rhombohedral GeBiInTe4 [#160], two-dimensional (2D) nanosheet, 2 layers; rVV10; mean nearest-neighbor separation: 3.030 Å; thickness t measured between outermost atomic centres: 24.61 Å; mean layer spacing: 13.74 Å
Hf2ZrTiS8, sheet; r2SCAN; mean nearest-neighbor separation: 2.489 Å; thickness t measured between outermost atomic centres: 2.900 Å; a: 6.238 Å; lattice parameter b: 7.209 Å; mean bond length at the Hf site for 6-fold coordination: 2.535 Å; mean bond length at the Zr site for 6-fold coordination: 2.558 Å
hexagonal Mg2Zn [#189], (10-10)-oriented surface, 13.9 Å film; PBE; mean nearest-neighbor separation: 2.835 Å; film thickness (nucleus to nucleus): 12.45 Å; minimum atomic pair distance r_min: 2.708 Å
trigonal Sc2InN3 [#164], (10-10)-oriented surface, 11.3 Å film; PBE; mean nearest-neighbor separation: 2.135 Å; film thickness (nucleus to nucleus): 10.16 Å; minimum atomic pair distance r_min: 1.999 Å
ordered Ga0.8Al0.2P, thin film exposing the (100) face, about 9 Å thick ({310} on the underlying cubic axes), with In for the outermost Ga; PBE; mean nearest-neighbor separation: 2.405 Å; thickness t measured between outermost atomic centres: 9.405 Å; nearest-neighbor distance between a substituted site and the rest of the film: 2.953 Å
ZrIr3, thin film exposing the (111) face, about 9 Å thick, with Cd for the outermost Ir; PBE; mean nearest-neighbor separation: 2.687 Å; thickness t measured between outermost atomic centres: 8.259 Å; nearest-neighbor distance between a substituted site and the rest of the film: 2.997 Å
MgPb3 [P-6m2], (11-20) surface, 3.5 Å film; PBE; mean nearest-neighbor separation: 3.194 Å; film thickness (nucleus to nucleus): 1.702 Å; minimum atomic pair distance r_min: 3.068 Å
Cd3SSe2 [Imm2], (100) surface, 4.3 Å film; r2SCAN; mean nearest-neighbor separation: 2.511 Å; film thickness (nucleus to nucleus): 2.723 Å; minimum atomic pair distance r_min: 2.466 Å